At the PET-OMAD-S (machine-learned potential) level, Al2BiPTe4 [P2/m] shows a formation energy per atom of 0.0 eV atom⁻¹.
At the DFT (LDA) level, CuNiSc [Cmcm] shows a density of states N(E) averaged over approximately E_F ± 0.2 eV of 0.717 states/eV per atom.
According to DFT-r2SCAN, AlRbSi [P-6m2] has an atomic volume of 30 Å3/atom.
At the GFN1-xTB (tight binding) level, In7P5As2 [R3m] shows an atomic volume of 27 Å3/atom.
According to PET-OMAD-S (machine-learned potential), As4BGaIn2 [P3m1] has a second-order elastic constant C44 of 25.40 GPa, a Poisson's ratio (Voigt–Reuss–Hill average) of 0.309, an estimated Vickers hardness (empirical correlation) of 4.220 GPa, a speed of sound (longitudinal, polycrystalline) of 4.296 km/s, a polycrystalline shear wave velocity of 2.257 km/s and a θ_D from elastic constants of 263.9 K.
At the DFT-PBEsol level, Al2NP [Pmn21] (-1.5% (001) biaxial strain) shows an atomic volume of 14 Å3/atom.
According to DFT-r2SCAN, MnSi2 (manganese disilicide) [I4/mcm] has a density of states N(E) averaged over approximately E_F ± 0.2 eV of 0.511 states/eV per atom.
According to r2SCAN+D3(BJ), Hf2S2SeTe3Zr [Cm] has an atomic volume of 27 Å3/atom.